DFT results

Task: estimate the r2SCAN result for Pd_N in hexagonal VN (vanadium nitride) [#187].
Answer: Pd Bader charge -0.62 e, Pd site moment, m(Pd) 0 μ_B, relaxation volume 15.0 Å3, d_min(Pd-V) 2.21 Å and d_min(Pd-N) 2.42 Å